According to GGA-PBEsol, ordered Si0.75Ge0.25O2 in Pmmm has an average electron effective mass of 0.42 m0. At the DFT-LDA level, InGaAlP3 in Imm2 ((001) biaxial strain, ε = +1.5%) shows an average electron effective mass of 0.11 m0. According to GGA-PBEsol, Ga4P3As in Cm (+1.5% uniaxial strain along [010]) has an average electron effective mass of 0.08 m0. According to r²SCAN, TaIrO4 in P21/c has an average electron effective mass of 0.87 m0. At the LAK level, ordered Sn0.25Si0.75O2 in P-4m2 shows an average electron effective mass of 0.69 m0. At the r²SCAN level, Ba2InNbO6 in P4/mmm (+3% biaxial strain in the (001) plane) (remark: doubtful) shows an average electron effective mass of 0.50 m0. At the GGA-PBEsol level, Mg3SnO4 in Cm (constrained to the Mg3ZnO4 lattice) shows an average electron effective mass of 1.35 m0. At the SCAN level, ZrPtS4 in C2/m (uniaxial strain ε = -1.6% along [001]) shows an average electron effective mass of 0.42 m0. According to rev-vdW-DF2, ordered Sc0.5Al0.5N in R-3m has an average electron effective mass of 0.37 m0. At the r²SCAN+rVV10 level, Ba2TiPbO6 in Amm2 (uniaxial strain ε = -3% along [100]) shows an average electron effective mass of 0.76 m0. According to PBE+U, ScCu2InO4 in C2/m has an average electron effective mass of 0.48 m0. At the r²SCAN level, YSc2InN4 in R3m ((0001) biaxial strain, ε = +0.75%) shows an average electron effective mass of 0.45 m0. At the GGA-PBEsol level, CdZnSSe in P3m1 (+0.75% biaxial strain in the (0001) plane) shows an average electron effective mass of 0.10 m0. At the GGA-PBEsol level, Li2TaSbO6 in R3 (+1.2% biaxial strain in the (11-20) plane) (remark: doubtful) shows an average electron effective mass of 0.67 m0. According to r²SCAN+rVV10, Pb3Zr2TiO9 in Amm2 ((100) plane strained biaxially by -4.5%, remaining dimensions unchanged) (remark: doubtful) has an average electron effective mass of 0.30 m0. According to vdW-DF-cx, Li2HfWO6 in R3 (constrained to the Li2TiWO6 lattice) (remark: doubtful) has an average electron effective mass of 1.69 m0. At the DFT-LDA level, lithium indium oxide in I41/amd (under an applied pressure of 20 GPa) shows an average electron effective mass of 0.36 m0. At the PBE+D3(BJ) level, K6HgTe4 in P63mc shows an average electron effective mass of 0.28 m0. According to GFN1-xTB (tight binding), ordered W0.75Mo0.25Se2 in Imm2 ((010) biaxial strain, ε = -1.5%) (remark: doubtful) has an average electron effective mass of 0.61 m0. At the r²SCAN level, YAl3O6 in R3 shows an average electron effective mass of 0.47 m0. At the GGA-PBE level, ordered Ga0.5Al0.5P0.5Sb0.5 in R3m (remark: doubtful: the gap is so narrow that the bands may be inverted) shows an average electron effective mass of 0.14 m0. According to r²SCAN, Ga4Al4P3As5 in Pm (-0.8% uniaxial strain along [010]) (remark: doubtful) has an average electron effective mass of 0.19 m0. According to GGA-PBEsol, LuScAl2O6 in P4/mmm has an average electron effective mass of 0.68 m0. At the r²SCAN+D3(BJ) level, Na3V6N11 in P4bm (uniaxial ε_[100] = -3%, ε⊥ = 0) shows an average electron effective mass of 2.02 m0. According to revPBE+D3(BJ), ZnPb3O4 in P4mm (uniaxial strain ε = +1% along [100]) has an average electron effective mass of 0.37 m0. At the DFT-LDA level, Mg2TiGeO6 in R3 (uniaxial strain ε = +0.8% along [0001]) shows an average electron effective mass of 1.28 m0. According to rev-vdW-DF2, ordered Sn0.25Ge0.75S0.5Se0.5 in Pm (uniaxial strain ε = -1.2% along [010]) has an average electron effective mass of 0.23 m0. At the GLLB-SC level, Y2SiGeO7 in Cm (uniaxial strain ε = -2% along [010]) shows an average electron effective mass of 0.54 m0. According to PW91, Be2YN2Cl in P-6m2 has an average electron effective mass of 1.08 m0. According to GGA-PBEsol, HfSnGe2O8 in Cmm2 ((010) plane strained biaxially by +2.4%, remaining dimensions unchanged) has an average electron effective mass of 0.24 m0. According to WC, YScInN3 in I4mm (remark: doubtful) has an average electron effective mass of 0.28 m0. At the r²SCAN+rVV10 level, a freestanding sheet of Hf2ZrS2Se4 (uniaxial strain of +2.25% in the sheet plane, transverse to the shortest primitive vector, no Poisson relaxation) (remark: doubtful) shows an average electron effective mass of 0.45 m0.